DFT results

vdW-DF2 gives a Bi_Sn center in SrMg6Sn2 in P4/mmm, #123 (1 in 8) (remark: doubtful) a density of states within about 0.4 eV of the Fermi energy of 0.381 states/eV per atom. DFT (r2SCAN) gives a neutral U vacancy in U4Re7Si6 in Im-3m (34-atom cell, from the pure elements) a defect formation energy of 4.02 eV. MS1 predicts that the WCrB2(110) surface in I4_1md, #109 (6.4 Å film) has a density of states within about 0.4 eV of the Fermi energy of 0.508 states/eV per atom. DFT (PBEsol) gives the CoPd3Ni3(010) surface in Imm2, #44 (8.9 Å film) a density of states within about 0.2 eV of the Fermi energy of 1.428 states/eV per atom, a degree of spin polarisation around E_F of -72.11 % and a highest spin moment of any atom of 2.028 μ_B. Experiment gives undoped Al2O3 (θ, C2/m) a band gap of 7.4 eV. GW (G0W0@r2SCAN) predicts that a Re_Al center (4-fold site) in theta-Al2O3 (12.5% Re) has a calculated width of the largest electronic gap close to E_F of 3.237 eV and a calculated energy gap between occupied and unoccupied states of 3.237 eV. DFT (PBEsol) gives Ti2V3Ir in R-3m, #166 a density of states within about 0.4 eV of the Fermi energy of 0.752 states/eV per atom, a shear modulus (VRH average) of 81.87 GPa, an isotropic Young's modulus in the Voigt–Reuss–Hill (VRH) scheme of 216.2 GPa, a single-crystal elastic constant C11 of 284.3 GPa, a single-crystal elastic constant C12 of 134.0 GPa and a single-crystal elastic constant C13 of 159.9 GPa. DFT (r2SCAN) gives the Zr3CoSi2(100) surface in Pnma, #62 (10.5 Å film) a vacuum work function of 3.98 eV. DFT (PBEsol) gives a neutral V_C center in Ti2C in P-3m1, #164 (27-atom cell, Ti-rich) a defect formation energy of 0.61 eV.